Simulation summary

Within DFT (PBE), AgCuSn (space group I4/mmm) is found to have a DOS within ~0.2 eV of EF of 0.330 states/eV per atom. VMoN2 (space group P-6m2) (+1.5% uniaxial strain along [11-20], other dimensions held) was studied in DFT (PBE), where its DOS within ~0.2 eV of EF equals 0.506 states/eV per atom, its avg. Fermi velocity vF equals 3.975 10⁵ m/s, its energy relative to the unstrained structure equals 3.828 meV atom⁻¹ and its axial stress under uniaxial loading (tensile positive) equals 8.879 GPa. Fe3CoMnNi (space group P4mm, tetragonal) (shear strain of +3.6% between the [001] and [110] directions) was studied in LDA (VWN) (remark: doubtful), where its DOS within ~0.2 eV of EF equals 1.488 states/eV per atom, its spin polarization near the Fermi level equals 8.25 % and its highest spin moment of any atom equals 1.730 μB. Zr3Fe4Sb2 (space group P-62m, hexagonal) ([11-20] axis strained uniaxially by +3%) was studied in SCAN (remark: doubtful: the average over energy may be far from the value at the Fermi level itself, and can even change the other way), where its DOS within ~0.2 eV of EF equals 0.752 states/eV per atom. Within rev-vdW-DF2, RuAsBr (space group P-6m2, hexagonal) (keeping the MoAsBr lattice) is found to have a DOS within ~0.2 eV of EF of 0.822 states/eV per atom, a spin polarization near the Fermi level of 19.64 % and a highest spin moment of any atom of 2.003 μB. TiAl2 (space group Cmcm, orthorhombic) was studied in DFT-LDA, where its DOS within ~0.2 eV of EF equals 0.718 states/eV per atom. In2BSb3 (space group I-4m2) was studied in r2SCAN meta-GGA, where its DOS within ~0.2 eV of EF equals 0.097 states/eV per atom. WAs (space group I41md) (on the lattice of TaAs) was studied in PW91, where its DOS within ~0.2 eV of EF equals 0.684 states/eV per atom and its avg. Fermi velocity vF equals 3.806 10⁵ m/s. LaCuGa2 (space group Cmmm, orthorhombic) (pressurized to 9 GPa) was studied in rev-vdW-DF2, where its DOS within ~0.2 eV of EF equals 0.701 states/eV per atom. SbBN2 (space group P-6m2, hexagonal) was studied in rev-vdW-DF2, where its DOS within ~0.2 eV of EF equals 0.475 states/eV per atom and its avg. Fermi velocity vF equals 4.364 10⁵ m/s. NiCo2Sn2 (space group P3m1, trigonal) was studied in DFT-LDA, where its DOS within ~0.2 eV of EF equals 0.921 states/eV per atom. CdNiPCl (space group I-4m2) was studied in RPBE, where its DOS within ~0.2 eV of EF equals 0.701 states/eV per atom.